First-principles data

S-covered 4H-SiC(11-20) (bare starting surface, 0.9 S nm⁻²), reaction H2S(g) → S(surface) + H2(g), lateral cell area of 1.07 nm² | (RPA+rSE)@PBEsol//r2SCAN+rVV10 (remark: r2SCAN+rVV10 missed its lab check on metals) | mean reaction energy (from zero up to this coverage) -1.36 eV
S adsorbed on clean Ru(10-10), coverage 6.5 nm⁻², reaction H2S(g) → S(surface) + H2(g), lateral cell area of 0.92 nm² | r2SCAN+rVV10 (remark: this method missed its lab check; r2SCAN+rVV10's magnetism here may be an artefact) | mean reaction energy (from zero up to this coverage) -2.72 eV
O adsorbed on clean Au(111), coverage 1.1 nm⁻², reaction H2O(g) → O(surface) + H2(g), lateral cell area of 0.87 nm² | RPBE//r2SCAN+rVV10 (remark: r2SCAN+rVV10 missed its lab check) | mean reaction energy (from zero up to this coverage) 2.76 eV
(10-10) surface of GaN, capped with one NH2 per top-layer Ga and one H per top-layer N, after uptake of 4.1 HCl per nm², reaction HCl(g) → HCl(surface, split or whole), lateral cell area of 0.99 nm² | HSE06//r2SCAN+rVV10 (remark: not checked against measurements) | mean reaction energy (from zero up to this coverage) -1.43 eV | mean reaction energy (from 2.0 per nm² up to this coverage) -1.38 eV
initially bare Si(111), with adatoms and rest atoms (2×2), after adsorbing 5.2 Br per nm², reaction 1/2 Br2(g) → Br(surface), 1.53 nm² cell | r2SCAN+rVV10 (remark: this method missed its lab check on metals; a rebuilt layer, which a real surface needn't reach) | mean reaction energy (from zero up to this coverage) -2.38 eV | mean reaction energy (from 3.9 per nm² up to this coverage) -2.23 eV